Simulation summary

With r²SCAN, we obtain for a Zn atom (bonded to 4 O; 3.81 Å from the defect) at an O vacancy (charge 0; the missing O was bonded to 1 In, 1 Ga and 1 Zn; nearest metals In at 1.4 Å, Ga at 1.4 Å, Zn at 2.6 Å, Zn at 3.4 Å and Zn at 3.5 Å) in InGaZnO4 (amorphous, low density, 5.24 g/cm³) (remark: not checked against measurements; a learned potential made the glass; with the core hole its sign may differ) a Zn 1s XPS binding energy shift (initial-state approximation) referenced to the mean of all Zn sites in the defect-free film of 0.40 eV and a Zn 1s binding energy shift in the initial-state approximation, relative to the same atom without the defect of 0.18 eV.